Computed values

* CoIn8Sc2 (P4/mmm): r2SCAN meta-GGA states at the Fermi level 0.39 per eV per atom
* FNiSb (Pmmn): r2SCAN meta-GGA states at the Fermi level 0.39 per eV per atom